First-principles data

HSE03 predicts that a two-dimensional (2D) nanosheet of ordered Mg0.5Zn0.5Br1.75Cl0.25 has an electron affinity of 3.05 eV.
r2SCAN predicts that the zinc-blende HfC (110) surface (8.8 Å slab) has an electron affinity of 2.92 eV.
PBE gives monoclinic Ti4ZrHfN6 (space group Pm) (remark: doubtful: it includes the strain energy of another functional's geometry) a mixing energy relative to ZrTi2N3 and HfTi2N3 in the P2/m structure of -1.070 meV per atom.
SevenNet-l3i5 (machine-learned potential) predicts that Li2NbBiO6 (space group R-3) has a volume of 11.7 Å^3/atom.
HSE06@PBE predicts that the trigonal ordered In0.5Al0.5N (11-20) surface (space group P3m1) (5.0 Å slab) has a valence band maximum below the vacuum level of 5.98 eV.
HSE03 predicts that the (010) surface of NbVO5 (space group Cm) (5.5 Å film) has an electron affinity of 4.52 eV.
rev-vdW-DF2 gives monoclinic ordered W0.5Mo0.5O3 (space group Pm) a theoretical VBM–CBM gap of 1.36 eV.
PBE predicts that neutral antisite In on the P sublattice (In_{P}) in ZB InP (32-atom host supercell, In-rich regime) has an energy of formation of 2.18 eV.